{"formula": "MnP-type nickel monosilicide", "xc": "LDA", "density of states at the Fermi level [states/eV per atom]": 0.264}
{"formula": "skippenite (Bi2Se2Te)", "case": "atomically thin sheet, 2-layer", "xc": "PBE+D3(BJ)", "cleavage energy Ecl [J m-2]": 0.43}